DFT results

Within optB88-vdW, the zirconium nitride Zr4N3 (#65) is found to have a calculated band-gap energy of 0.0 eV.
Sr2NiCuSb2 (P-6m2) was studied in HSE06 hybrid DFT, where its atomic volume equals 26 A^3/atom.
Sr5CaGeO8 (#71) was studied in DFT (PBEsol), where its S-wave velocity of the polycrystalline material equals 3.540 km/s and its elastic Debye temperature θD equals 464.1 K.
ZrTiPd2Cu2In2 (P-4m2) was studied in HSE06 hybrid DFT, where its formation energy per atom equals -0.5 eV/atom.
GeF2 (#19) was studied in HISS, where its calculated band-gap energy equals 5.8 eV.
Bi2TeS (#160) was studied in HSE06 hybrid DFT, where its formation energy per atom equals 0.0 eV/atom.
Within MVS, HfZr2O6 (Cm) is found to have an average electron effective mass of 1.21 mₑ.
intermetallic Ti4Co7Ni (#10) was studied in r2SCAN meta-GGA, where its minimum first-shell distance around Ti equals 2.714 angstrom and its maximum first-shell bond length around titanium equals 2.866 angstrom.
Within r2SCAN+D3(BJ), the magnesium vanadium chloride MgV2Cl6 (#12) (remark: not the ground state) is found to have a unit cell dimension a of 13.09 angstrom, a cell parameter along the b axis of 3.618 angstrom, a unit-cell parameter c of 8.500 angstrom, a density of 2.885 g cm⁻³, a ⟨dNN⟩ of 2.484 angstrom and a lattice parameter β (conventional cell) of 104.3 degrees.
Within DFT (PBEsol), Sn3Ge8Si (#156) (remark: without LO-TO splitting) is found to have a highest optical phonon frequency at Γ of 359 1/cm.
Within SCAN+rVV10, NaCoF6 (R-3) (on the lattice of NaIrF6) is found to have a N(E) within ~0.2 eV of EF of 0.921 states/eV per atom, a spin polarization P close to the Fermi level of -100 % and a largest atomic spin magnetic moment of 1.260 Bohr magnetons.
PtO2 (R-3m) was studied in HSE06+D3, where its lowest zone-center optical phonon frequency (negative if imaginary) equals 545.0 1/cm.
the barium radium palladium oxide BaRaPdO3 (#15) was studied in HISS (remark: doubtful: the cell and its end members may not have kept one structure), where its E_mix (ref. Ra2PdO3 and Ba2PdO3, both Immm) equals 5.637 meV per atom.
Within DFT (PBEsol), Ca4TeSeF4 (#65) (+2% equibiaxial strain in (001)) is found to have an atomic volume of 19 A^3/atom.
Within DFT (PBEsol), zircon-type GdAsO4 ([110]–[001] shear strain: +3.38%) is found to have a ⟨dNN⟩ of 1.801 angstrom, a minimum first-shell distance around Gd of 2.312 angstrom and a maximum first-shell bond length around gadolinium of 2.446 angstrom.
intermetallic SrCo3Ga2 (#191) was studied in DFT (PBEsol), where its lowest zone-center optical phonon frequency (negative if imaginary) equals 66.69 1/cm.
MoVTe4 (P-6m2) (-4.5% uniaxial strain along [1-100]) was studied in r2SCAN+rVV10, where its calculated band-gap energy equals 0.1 eV.
the strontium platinum phosphide Sr2PtP (#38) was studied in PET-OMat-S (machine-learned potential), where its bulk modulus equals 49 GPa.
the tantalum ruthenium arsenide TaRuAs (#216) was studied in MGGAC, where its hole effective mass mh* harmonically averaged over directions equals 0.641 mₑ.
Within PET-MAD-S 1.6 (machine-learned potential), the potassium barium magnesium phosphide K2BaMgP2 (#115) (remark: without LO-TO splitting) is found to have a highest optical phonon frequency at Γ of 263 1/cm.
Within WC, intermetallic Mg2Ti3Ag (#123) is found to have a N(E) within ~0.2 eV of EF of 1.047 states/eV per atom, a spin polarization P close to the Fermi level of 3.23 % and a largest atomic spin magnetic moment of 0.757 Bohr magnetons.
intermetallic Ba2MgCdGa6 (#21) was studied in HSE06 hybrid DFT, where its calculated band-gap energy equals 0.0 eV.
the beryllium zinc selenide BeZn2Se3 (#156) (under 1 GPa pressure) was studied in HSE06 hybrid DFT, where its lowest zone-center optical phonon frequency (negative if imaginary) equals 51.65 1/cm.
Within PET-OMat-S (machine-learned potential), LaPrPt10 (Immm) is found to have an isotropic shear modulus μ (Hill approximation) of 77.11 GPa, a VRH Young's modulus of 201.8 GPa, a frequency of the highest optical mode at Γ in the computed cell of 214.4 1/cm, an E_mix (ref. PrPt5 and LaPt5, both P6/mmm) of 0.029 meV per atom, a VRH Poisson's ratio of 0.308 and a vL (polycrystal) of 4.129 km/s.